Computed values

At the PBE level, Co substituting for Ni (site 1 of 2) in Ni2GeSi (P21/m) (25% Co) shows a density of states within about 0.4 eV of the Fermi level of 0.310 states/eV per atom. At the HSEsol level, S substituting for I in Na3Cl2I (P-3m1) (under +2.4% of biaxial strain in the (0001) plane (on the ordered crystal's own axes), 1 in 4) (remark: doubtful) shows a net spin moment of the cell of 1 μB. At the PBEsol level, Si$_2$GeSn (No. 160) shows a lattice constant a of 4.080 Å, a lattice constant c of 20.05 Å, a density of 4.266 g/cm³, a mean distance to the nearest neighbour of 2.452 Å and a shortest distance between two atoms other than H of 2.400 Å. At the LDA level, the InGaPSb(11$\bar{2}$0) surface (No. 156) (film thickness 6.3 Å) (remark: doubtful: it includes the strain energy of another functional's geometry) shows a surface energy of 0.49 J/m². At the optB88-vdW level, a neutral Ti-site vacancy (site 1 of 2) in tantalum titanium selenide (TaTi$_3$Se$_8$) (No. 164) (cell size N$_{atoms}$ = 36) shows a density of states within about 0.4 eV of the Fermi level of 0.492 states/eV per atom. At the HSEsol level, neutral antisite Ti on the Ca sublattice in strontium calcium titanium oxide (SrCaTi$_2$O$_6$) (No. 121) (cell size N$_{atoms}$ = 40) (remark: doubtful: the moment doesn't fit the electron count, so bands are partly filled on this k-mesh) shows a calculated widest gap near the Fermi level of 2.326 eV, a calculated gap between filled and empty levels of 0.000 eV, a net spin moment of the cell of 1 μB and a largest spin moment on one atom of 0.706 μB. At the PBE0@PBE level, a free-standing 2D crystal of 3R-molybdenum(IV) sulfide (No. 160) (3 ML) shows a calculated smallest direct gap of 2.798 eV. According to PBE+D3(BJ), the (11$\bar{2}$0) surface plane of rubidium potassium chloride (RbKCl$_2$) (No. 166) (film thickness 9.0 Å) has an electron affinity of 1.40 eV. At the PBEsol level, the (110) surface of Heusler LiPd2Ge (Fm-3m) (6.4 Å film) shows a mean distance to the nearest neighbour of 2.520 Å, a distance between the film's outermost nuclei of 5.101 Å and a shortest distance between two atoms of 2.412 Å. At the PBE level, scandium aluminum nitride (Sc$_3$AlN$_4$) (No. 166) shows a calculated band gap of 0.23 eV. According to PBE+D3, a neutral Ca-site vacancy (next to 6 Cl) in a sheet of CaFCl (36-atom cell, chemical potentials of the pure elements) (remark: doubtful: it includes the strain energy of another functional's geometry) has a formation energy of 8.98 eV. At the PBE level, the (11$\bar{2}$0) surface plane of gallium aluminum arsenide (GaAl$_4$As$_5$) (No. 160) (film thickness 8.1 Å) shows a mean distance to the nearest neighbour of 2.460 Å, a distance between the film's outermost nuclei of 6.613 Å and a shortest distance between two atoms of 2.446 Å.